Calculated properties

DFT-r2SCAN predicts that Zr₂SrBaO₆ in P4/mmm ((001) biaxial strain, ε = +1.2%) has a calculated lowest direct bandgap of 3.981 eV.